At the r²SCAN level, the Hf-Ni-Zn compound HfNi3Zn9 (space group C2/m) shows a density of states at the Fermi level with spin-orbit coupling of 0.35 per eV per atom and an atomisation energy per atom including spin-orbit effects of 2.76 eV per atom.